At the GGA-PBE level, Ga substituting for Sn in SnSi3 (P3m1) (1 in 9) (remark: doubtful: it includes the strain energy of another functional's geometry) shows a substitution energy E_sub of -0.35 eV.